crystal	space group	system	measured	method	remark	result
Cu2 Pt1 Rh1	#65	-	-	DFT-HSE06	-	formation enthalpy 0.02 eV per atom
Cd1 Mg2 O4 Zn1	#115	at a pressure of 4 GPa	-	evGW0@r2SCAN	-	theoretical E<sub>g</sub> (direct) 3.547 eV
Ca2 Co3 Pt1	#166	-	-	DFT-r2SCAN	-	density ρ 7.569 g/cm³; average nearest-neighbor distance 2.685 Å; unit-cell parameter a 5.000 Å; c 13.74 Å; average distance from the Pt site to its 12 nearest neighbors 2.829 Å
Ag1 Au2 In2 Ni1	#5	+1% (010) biaxial strain	-	DFT-r2SCAN	-	average DOS within approximately ±0.2 eV of the Fermi level 0.405 states/eV per atom; strain-induced change in total energy 1.216 meV/atom; avg. in-plane stress (+ = tension) 1.000 GPa
Co1 Rh1 Ta1	#194	-1.5% (0001) biaxial strain	-	DFT-r2SCAN	-	unit-cell parameter a 4.166 Å; c 5.341 Å; density ρ 14.18 g/cm³; average nearest-neighbor distance 2.494 Å; shortest bond length from Rh to its first coordination sphere 2.671 Å; distance from rhodium to the furthest atom in its first coordination sphere 2.751 Å
In1 N6 Y5	#10	under biaxial strain of +2.4% in the (010) plane, other dimensions fixed	-	DFT-HSE06	-	theoretical E<sub>g</sub> (direct) 1.609 eV; strain-induced change in total energy 20.31 meV/atom; avg. in-plane stress (+ = tension) 9.053 GPa
Cd3Al2Se6	R3	-	-	DFT (LDA)	-	average volume per atom 26.3 Å³/atom
aluminum monotelluride	#166	-	-	rev-vdW-DF2	-	theoretical band gap E<sub>g</sub> 1.00 eV
hexagonal cadmium selenide	-	+2% (10-10) biaxial strain	-	mBEEF	-	strain-induced change in total energy 4.312 meV/atom; avg. in-plane stress (+ = tension) 1.385 GPa
Al3 As2 In3 Sb4	#156	-	-	DFT-r2SCAN	without LO-TO splitting	highest optical phonon frequency at Γ 351 cm^-1
Cd1 H4 Mg1 O4	#1	-	-	AFQMC	-	cohesive energy of the solid 3.834 eV per atom
Cu3 Ir4	#146	at a pressure of 20 GPa	-	r2SCAN+SOC	-	average volume per atom 12.4 Å³/atom
Bi1 In5 Sb2 Sn1 Te1	#1	-	-	DFT (LDA)	-	theoretical band gap E<sub>g</sub> 0.00 eV
Al1 As2 La1 Ni2	#164	-	-	PBEsol+DMFT	-	max. long-lived d moment (PM state) 0.000 μB; max. instantaneous d moment 0.936 μB; ratio of the quasiparticle effective mass to the band mass 1.080
W5Ag	Cmmm	+2% biaxial strain in the (001) plane, other dimensions held	-	DFT-r2SCAN	-	average nearest-neighbor distance 2.747 Å; shortest bond length from W to its first coordination sphere 2.710 Å; distance from tungsten to the furthest atom in its first coordination sphere 3.328 Å
As2 Ba3 O8	#166	-	formation enthalpy -3421 kJ/mol, or -2.727 eV/atom (298 K)	r2SCAN+D3(BJ)	-	formation enthalpy -2.57 eV per atom
Ag8Te3Se	P1	-	-	DFT-r2SCAN	-	Se–neighbour distance averaged over the 6 closest atoms 2.747 Å
Ga1 Ge1 K1 S3 Se1	#1	-	-	DFT-HSE06	-	theoretical E<sub>g</sub> (direct) 3.463 eV
Cs1 F6 Hf1 Tl1	#149	-	-	DFT-r2SCAN	-	unit-cell parameter a 6.631 Å; density ρ 4.912 g/cm³; average nearest-neighbor distance 2.206 Å
Al1 As1 P1 Sc1	#160	-	-	DFT-r2SCAN	-	formation enthalpy -0.88 eV per atom
As1 Cs1 Na2	#225	-	-	AM05	-	bulk modulus B<sub>0</sub> 21 GPa
Cd1 Na2 O1 Te1	#123	-	-	evGW0@r2SCAN	-	E<sub>onset</sub> (α = 10 μm⁻¹) 2.220 eV; reflectance (589 nm) 22.79 %; n at 589 nm 2.753; extinction coefficient k at 589 nm 0.422; n at 193 nm 2.097; extinction coefficient k at 193 nm 1.635
Ca1 Ge1 Se4 Zn1	#82	-	-	DSH	-	theoretical band gap E<sub>g</sub> 3.45 eV
Ir1 Sc1 Sn1	#216	-	-	DFT (LDA)	-	average DOS within approximately ±0.2 eV of the Fermi level 1.155 states/eV per atom; mean magnitude of the group velocity on the Fermi surface 3.164 10⁵ m/s; G<sub>H</sub> 38.57 GPa; VRH Young's modulus 105.8 GPa; elastic stiffness coefficient c<sub>11</sub> 202.2 GPa; elastic stiffness coefficient c<sub>12</sub> 104.8 GPa
Ga1 Ge1 Nb10	#12	-	-	DFT-r2SCAN	-	density ρ 8.488 g/cm³; average nearest-neighbor distance 2.799 Å; unit-cell parameter a 8.876 Å; length of lattice vector b 6.899 Å; c 7.201 Å; interaxial angle β in the conventional cell 108.1 degrees
InAlGa2N3As	Pm	-	-	r2SCAN-L	-	average volume per atom 14.8 Å³/atom
anti-CdI2-type Ti2O	P-3m1	-	-	DFT-r2SCAN	-	average volume per atom 12.2 Å³/atom
Nb4 Ta3	#139	under biaxial strain of +1.5% in the (110) plane, other dimensions fixed	-	DFT-r2SCAN	-	average DOS within approximately ±0.2 eV of the Fermi level 1.472 states/eV per atom; strain-induced change in total energy 10.09 meV/atom; avg. in-plane stress (+ = tension) 5.672 GPa
Ga1 Li1 S1 Se1	#160	-	-	r2SCAN+D3(BJ)	-	formation enthalpy -0.75 eV per atom
Cd1 Hf1 Pd6	#123	-	-	rMS-RPBEl	-	theoretical band gap E<sub>g</sub> 0.00 eV
Si4 Ta1 Ti1	#12	-	-	HISS	-	average volume per atom 14.1 Å³/atom
GaAl3As3Sb	P3m1	+2.4% biaxial strain in the (0001) plane, other dimensions held	-	DFT (LDA)	-	theoretical band gap E<sub>g</sub> 0.00 eV